Computed values

1. clean (110) facet of Mo, reaction C2H5S* → C2H5* + S* at a full inhibitor layer of ethanethiol (bound by EtSH → C2H5S* + ½ H2; 5.9 per nm²), 1.54 nm² supercell: r2SCAN+rVV10 qB(reacting Mo, TS) from Bader charge analysis 0.26 e, qB(reacting C, TS) from Bader charge analysis -0.17 e, qB(reacting S, TS) from Bader charge analysis -0.75 e
2. α-cristobalite SiO₂(101) with 4.9 Q3 silanols (single Si-OH) per nm², reaction O-MoCl4* + GeH4 → O-MoHCl3* + GeH3Cl (ligand swap with a co-reactant; following O-H* + MoCl5 → O-MoCl4* + HCl; the grafted Mo is bonded to one O of the surface), 1.63 nm² surface cell: r2SCAN+rVV10 net charge of the reacting Mo atom from Bader analysis of the transition state 2.15 e, net charge of the reacting Cl atom from Bader analysis of the transition state -0.54 e, net charge of the reacting Ge atom from Bader analysis of the transition state 1.47 e, net charge of the reacting H atom from Bader analysis of the transition state -0.34 e